{"formula": "barium strontium nickel oxide (BaSrNi2O6)", "sg": "No. 225", "xc": "LAK", "remark": "doubtful: it includes the strain energy of another functional's geometry", "alloy formation enthalpy from the Pm-3m parent compounds SrNiO3 and BaNiO3 [meV per atom]": 11.28}